Simulation summary

AuRhCa2 (P4/mmm, tetragonal), 197Au Mössbauer spectrum | DFT-r2SCAN | quadrupole splitting (Au) 1.01 mm/s | field gradient Vzz (Au) 9.52 ×10²¹ V/m² | field gradient's asymmetry (Au) 0.00
C14 MgCo2 (P63/mmc) | DFT-PBEsol | resistivity at 300 K 16.0 μΩ cm
BaAu2Te2S6 (P-1), 197Au Mössbauer spectrum | r2SCAN+rVV10 | quadrupole splitting (Au) -5.44 mm/s | field gradient Vzz (Au) -51.0 ×10²¹ V/m² | field gradient's asymmetry (Au) 0.16
Pt3Sb (I4/mmm, tetragonal), mobile holes (h⁺) | HSE06 with spin–orbit coupling | Seebeck coefficient at 900 K (doping 1e+21 per cm³) 9 μV/K